Computed values

Ti$_{5}$Mn$_{4}$Cu (P4/mmm), (101) surface, 11.6 Å thick by SOGGA (remark: doubtful) → density of states within about 0.2 eV of the Fermi level 1.051 states/eV per atom, spin polarisation near the Fermi level -41.03 %, largest spin moment on one atom 3.617 μB
Mg4RhPd2Au (R-3m), neutral Au vacancy, 32-atom cell, from the pure elements by r2SCAN+SOC (remark: doubtful: it includes the strain energy of another functional's geometry) → defect formation energy 1.44 eV